Computed values

NaAuH3 [P-1] | r2SCAN+rVV10 | splitting of the top two valence bands 0.36 eV